formula & system & method & remark & result \\
\hline
SiH3CH3(ads) → SiH2CH3(ads) + H(ads) on Si-terminated NiSi2(111), PF3-precovered at 1.7 nm⁻² & lateral cell area: 1.15 nm² & harmonic transition-state theory on optB88-vdW//rev-vdW-DF2 & the same calculation in rev-vdW-DF2 missed its lab check on clean surfaces' barriers & log10 of the forward rate constant in s⁻¹ (200 °C) 2.4; log10 of the forward rate constant in s⁻¹ (300 °C) 4.0; log10 of the forward rate constant in s⁻¹ (400 °C) 5.1; log10 of the reaction probability per collision from the gas (300 °C, if the layer doesn't block it) -7.1 \\
CHC(O)CO(ads) → CHC(C)O(ads) + O(ads) on the Ir(100) surface & - & harmonic transition-state theory on r²SCAN+rVV10//rev-vdW-DF2 & the same calculation in rev-vdW-DF2 missed its lab check on barriers & log10 of the forward rate constant in s⁻¹ (200 °C) 3.3; log10 of the forward rate constant in s⁻¹ (300 °C) 4.9; log10 of the forward rate constant in s⁻¹ (400 °C) 6.1; log10 of the backward rate constant in s⁻¹ (300 °C, per site at unit coverages) 4.4 \\
reaction AlH2(acac)* → AlH(acac)* + H* on Al/Ru-terminated RuAl(110) & acac: acetylacetonate & harmonic transition-state theory on RPBE//rev-vdW-DF2 & - & log10 of the forward rate constant in s⁻¹ (200 °C) 11.1; log10 of the forward rate constant in s⁻¹ (300 °C) 11.5; log10 of the forward rate constant in s⁻¹ (400 °C) 11.8; log10 of the reaction probability per collision from the gas (300 °C) 0.0 \\
reaction SiClOC(CH3)(CHC(CH3)(O))* → SiOC(CH3)(CHC(CH3)(O))* + Cl* on Sc/Si-terminated ScSi(010) (axes c < a < b) & - & harmonic transition-state theory on r²SCAN+rVV10//rev-vdW-DF2 & the same calculation in rev-vdW-DF2 missed its lab check on barriers & log10 of the forward rate constant in s⁻¹ (200 °C) 12.4; log10 of the forward rate constant in s⁻¹ (300 °C) 12.5; log10 of the forward rate constant in s⁻¹ (400 °C) 12.6; log10 of the backward rate constant in s⁻¹ (300 °C, per site at unit coverages) 4.1 \\
reaction Mo(CH3NCH2)* → Mo* + CH3NCH2* on Si-terminated Mo5Si3(110) & - & harmonic transition-state theory on r²SCAN+rVV10//rev-vdW-DF2 & the same calculation in rev-vdW-DF2 missed its lab check on barriers & log10 of the forward rate constant in s⁻¹ (200 °C) -3.7; log10 of the forward rate constant in s⁻¹ (300 °C) -0.8; log10 of the forward rate constant in s⁻¹ (400 °C) 1.3; log10 of the backward rate constant in s⁻¹ (300 °C, per site at unit coverages) -0.5 \\
the reaction N2H4* → NH2NH* + H* on Ru(0001) precovered with 2.9 CH2CHCH2 per nm² & 1.02 nm² cell & harmonic transition-state theory on rev-vdW-DF2 & this method missed its lab check on clean surfaces' barriers & log10 of the forward rate constant in s⁻¹ (200 °C) 7.7; log10 of the forward rate constant in s⁻¹ (300 °C) 8.7; log10 of the forward rate constant in s⁻¹ (400 °C) 9.4; log10 of the backward rate constant in s⁻¹ (300 °C, per site at unit coverages) 0.5 \\
reaction SiCH3* + H* → CH4* + Si* on Co/Si-terminated CoSi2(110) & - & harmonic transition-state theory on RPBE//rev-vdW-DF2 & - & log10 of the forward rate constant in s⁻¹ (200 °C, per site at unit coverages) -8.7; log10 of the forward rate constant in s⁻¹ (300 °C, per site at unit coverages) -4.8; log10 of the forward rate constant in s⁻¹ (400 °C, per site at unit coverages) -2.1; log10 of the backward rate constant in s⁻¹ (300 °C, per site at unit coverages) -2.8 \\
reaction Ti(CH2)* → Ti* + CH2* on Si/Ti-terminated C54-TiSi2(131) (axes a < b < c) & - & harmonic transition-state theory on RPBE//rev-vdW-DF2 & - & log10 of the forward rate constant in s⁻¹ (200 °C) 8.6; log10 of the forward rate constant in s⁻¹ (300 °C) 9.4; log10 of the forward rate constant in s⁻¹ (400 °C) 10.0; log10 of the backward rate constant in s⁻¹ (300 °C, per site at unit coverages) 8.7 \\
reaction cyclo[CCHCHCHCH]* → CHCHCHCHC* on Si-terminated hexagonal MoSi2(10-11) & - & harmonic transition-state theory on optB88-vdW//rev-vdW-DF2 & the same calculation in rev-vdW-DF2 missed its lab check on barriers & log10 of the forward rate constant in s⁻¹ (200 °C) 0.5; log10 of the forward rate constant in s⁻¹ (300 °C) 2.7; log10 of the forward rate constant in s⁻¹ (400 °C) 4.2; log10 of the backward rate constant in s⁻¹ (300 °C) 0.4 \\
AlF* + H* → Al* + HF* on the Al-terminated NiAl(100) surface & - & harmonic transition-state theory on RPBE//rev-vdW-DF2 & freeing the products takes more than this barrier; a much lower path may exist; probably too high; only an estimate, as no saddle converged; a reactant or product has no intact minimum & log10 of the forward rate constant in s⁻¹ (200 °C, per site at unit coverages) -11.3; log10 of the forward rate constant in s⁻¹ (300 °C, per site at unit coverages) -7.0; log10 of the forward rate constant in s⁻¹ (400 °C, per site at unit coverages) -4.0 \\
HCOOH* dissociation to CHOH* + O* on N(CH3)2/Mo(321) with 3.6 N(CH3)2 species/nm² & lateral cell area: 1.11 nm² & harmonic transition-state theory on rev-vdW-DF2 & this method missed its lab check on clean surfaces' barriers & log10 of the forward rate constant in s⁻¹ (200 °C) 8.4; log10 of the forward rate constant in s⁻¹ (300 °C) 9.2; log10 of the forward rate constant in s⁻¹ (400 °C) 9.8 \\
reaction Hf(CH3O)(MeCp)2(NH)* → Hf(CH3O)(MeCp)2N* + H* on Hf/N-terminated HfN(100) & - & harmonic transition-state theory on optB88-vdW//rev-vdW-DF2 & the same calculation in rev-vdW-DF2 missed its lab check on barriers & log10 of the forward rate constant in s⁻¹ (200 °C) -1.7; log10 of the forward rate constant in s⁻¹ (300 °C) 0.7; log10 of the forward rate constant in s⁻¹ (400 °C) 2.5; log10 of the backward rate constant in s⁻¹ (300 °C, per site at unit coverages) -1.9 \\
reaction Cu(hfac)(vtms)* → Cu(vtms)* + hfac* on Al/Cu-terminated θ-CuAl2(101) & hfac: hexafluoroacetylacetonate, vtms: vinyltrimethylsilane, SiC5H12 & harmonic transition-state theory on r²SCAN+rVV10//rev-vdW-DF2 & the same calculation in rev-vdW-DF2 missed its lab check on barriers & log10 of the forward rate constant in s⁻¹ (200 °C) 11.2; log10 of the forward rate constant in s⁻¹ (300 °C) 11.5; log10 of the forward rate constant in s⁻¹ (400 °C) 11.7; log10 of the reaction probability per collision from the gas (300 °C) 0.0 \\
Co(CO)4* → Co(CO)3* + CO* over CoAl(110) terminated by Al and Co, C2H5 precoverage 3.3 nm⁻² & lateral cell area: 0.91 nm² & harmonic transition-state theory on optB88-vdW//rev-vdW-DF2 & the same calculation in rev-vdW-DF2 missed its lab check on clean surfaces' barriers; it may split as it lands; the barrier may be too high, as the path starts above the reactants' lowest state; may be too fast, as any rise to the separated fragments isn't counted & log10 of the forward rate constant in s⁻¹ (200 °C) 3.6; log10 of the forward rate constant in s⁻¹ (300 °C) 5.1; log10 of the forward rate constant in s⁻¹ (400 °C) 6.2 \\
SiClF3* → SiF3* + Cl* on the Ni/Si-terminated NiSi(010) surface (lattice parameters b < a < c) & - & harmonic transition-state theory on RPBE//rev-vdW-DF2 & the reactant is unbound in this method, so this means little & log10 of the forward rate constant in s⁻¹ (200 °C) 4.5; log10 of the forward rate constant in s⁻¹ (300 °C) 5.8; log10 of the forward rate constant in s⁻¹ (400 °C) 6.7 \\
SiH3CH3* → CH3* + SiH3* on Br-precovered, Si-terminated Mo3Si(110) (7.4 Br/nm²) & lateral cell area: 1.35 nm² & harmonic transition-state theory on r²SCAN+rVV10//rev-vdW-DF2 & the same calculation in rev-vdW-DF2 missed its lab check on clean surfaces' barriers & log10 of the forward rate constant in s⁻¹ (200 °C) -3.4; log10 of the forward rate constant in s⁻¹ (300 °C) -1.2; log10 of the forward rate constant in s⁻¹ (400 °C) 0.4; log10 of the reaction probability per collision from the gas (300 °C, if the layer doesn't block it) -14.0 \\
Al(CH3)ClI* → Al(CH3)I* + Cl* on η2-CuAl(001) (Al/Cu-terminated, axis convention b < c < a) & - & harmonic transition-state theory on RPBE//rev-vdW-DF2 & - & log10 of the forward rate constant in s⁻¹ (200 °C) 8.7; log10 of the forward rate constant in s⁻¹ (300 °C) 9.5; log10 of the forward rate constant in s⁻¹ (400 °C) 10.0; log10 of the backward rate constant in s⁻¹ (300 °C, per site at unit coverages) 10.1; log10 of the reaction probability per collision from the gas (300 °C) 0.0 \\
I loss from SiClI3* to give SiClI2* and I* on the Si-terminated (210) facet of HfSi (axis convention b < c < a) & - & harmonic transition-state theory on r²SCAN+rVV10//rev-vdW-DF2 & the same calculation in rev-vdW-DF2 missed its lab check on barriers; an adsorbate has partly split; a pose with a barely broken bond is lower; it probably has a faster way to split & log10 of the forward rate constant in s⁻¹ (200 °C) 12.1; log10 of the forward rate constant in s⁻¹ (300 °C) 12.2; log10 of the forward rate constant in s⁻¹ (400 °C) 12.2 \\
the reaction Rh(hfac)(CO)2* → Rh(CO)2* + hfac* on Rh(111) precovered with 0.6 hfac per nm² & 1.57 nm² cell, hfac: hexafluoroacetylacetonate & harmonic transition-state theory on optB88-vdW//rev-vdW-DF2 & the same calculation in rev-vdW-DF2 missed its lab check on clean surfaces' barriers; the saddle is mainly another motion than the bond's breaking; may be too fast, as any rise to the separated fragments isn't counted & log10 of the forward rate constant in s⁻¹ (200 °C) 4.1; log10 of the forward rate constant in s⁻¹ (300 °C) 5.7; log10 of the forward rate constant in s⁻¹ (400 °C) 6.8; log10 of the reaction probability per collision from the gas (300 °C, if the layer doesn't block it) 0.0 \\
the reaction CH4* → CH3* + H* on Al/Rh-terminated RhAl(110) precovered with 7.9 CH3 per nm² & 1.01 nm² cell & harmonic transition-state theory on r²SCAN+rVV10//rev-vdW-DF2 & the same calculation in rev-vdW-DF2 missed its lab check on clean surfaces' barriers & log10 of the forward rate constant in s⁻¹ (200 °C) -7.9; log10 of the forward rate constant in s⁻¹ (300 °C) -4.9; log10 of the forward rate constant in s⁻¹ (400 °C) -2.7; log10 of the backward rate constant in s⁻¹ (300 °C, per site at unit coverages) 6.7; log10 of the reaction probability per collision from the gas (300 °C, if the layer doesn't block it) -16.3 \\
the reaction H2O* → OH* + H* on Si-terminated tetragonal WSi2(112) precovered with 14.5 O per nm² & 1.24 nm² cell & harmonic transition-state theory on optB88-vdW//rev-vdW-DF2 & the same calculation in rev-vdW-DF2 missed its lab check on clean surfaces' barriers; the surface itself rearranges; the layer rearranges into a higher form than its reference, and a lower one may exist; the layer has a lower arrangement that the search missed; may include a further rebuilding of the surface; only an estimate, as no saddle converged & log10 of the forward rate constant in s⁻¹ (200 °C) -1.8; log10 of the forward rate constant in s⁻¹ (300 °C) 0.9; log10 of the forward rate constant in s⁻¹ (400 °C) 2.8 \\
the reaction AlI3* → AlI2* + I* on Al-terminated Al3Ti(110) precovered with 3.6 CH3CH(CH3)O per nm² & 1.4 nm² cell & harmonic transition-state theory on rev-vdW-DF2 & this method missed its lab check on clean surfaces' barriers; the layer rearranges into a higher form than its reference, and a lower one may exist; an adsorbed state may be short-lived; it may split as it lands; the saddle has no imaginary mode on a rigid slab; may be too fast, as any rise to the separated fragments isn't counted & log10 of the forward rate constant in s⁻¹ (200 °C) 11.5; log10 of the forward rate constant in s⁻¹ (300 °C) 11.5; log10 of the forward rate constant in s⁻¹ (400 °C) 11.5 \\
elementary step SiH3CH3* → SiH2CH3* + H* on the Si-terminated (10-12) surface of TaSi2 at a preadsorbed Si coverage of 11.8 nm⁻² & lateral cell area: 1.53 nm² & harmonic transition-state theory on RPBE//rev-vdW-DF2 & the reactant is unbound in this method, so this means little & log10 of the forward rate constant in s⁻¹ (200 °C) 7.0; log10 of the forward rate constant in s⁻¹ (300 °C) 7.9; log10 of the forward rate constant in s⁻¹ (400 °C) 8.5 \\
reaction CoO(iPr-amd)* → Co(iPr-amd)* + O* on Co(0001) & iPr-amd: N,N'-diisopropylacetamidinate & harmonic transition-state theory on RPBE//rev-vdW-DF2 & the barrier may be far too high, as the path may not begin at the reactant's lowest pose & log10 of the forward rate constant in s⁻¹ (200 °C) 10.2; log10 of the forward rate constant in s⁻¹ (300 °C) 10.9; log10 of the forward rate constant in s⁻¹ (400 °C) 11.3; log10 of the backward rate constant in s⁻¹ (300 °C, per site at unit coverages) 11.9 \\